DFT results

r²SCAN gives rhombohedral BeB2O4 (space group R-3, rhombohedral) an electronic permittivity by r2SCAN of 2.91. r²SCAN gives a (01-15)-oriented rhombohedral Ce2Y2UO10 surface (space group R-3m, rhombohedral) an ionization potential of 6.47 eV. the study of doping limits (r2SCAN+rVV10, against HSE06's band edges) predicts that monoclinic Li4Sr4Sb3As (space group Pm, monoclinic) has a p-type doping limit above the valence-band top of -0.86 eV and a n-type doping limit below the conduction-band bottom of -0.24 eV. r2SCAN+rVV10 predicts that rhombohedral GaVI3 (space group R3c, rhombohedral) has a mean electron mass of 1.95 electron masses.